Computed values

r²SCAN run on a-InGaZnO4 at a low density of 4.75 g/cm³, O atom (bonded to 1 In, 1 Ga and 1 Zn; 2.61 Å from the defect) at an O vacancy holding one H (charge -1; as H on metal; the missing O was bonded to 2 In and 1 Ga; nearest metals Ga at 1.9 Å, In at 2.0 Å, In at 2.2 Å, Zn at 3.3 Å and Zn at 3.4 Å) (remark: not checked against measurements; a learned potential made the glass; the structure isn't a minimum in HSE06; metals trap two of the electrons, and in HSE06 such forms are almost never as stable as charge +1; without the cell's charged background, about 0.2 eV higher per unit of positive charge; with the core hole its sign may differ) finished: initial-state O 1s binding-energy shift (relative to its element's mean in the defect-free film) = 0.28 eV, initial-state O 1s binding-energy shift (relative to the same atom without the defect) = 0.30 eV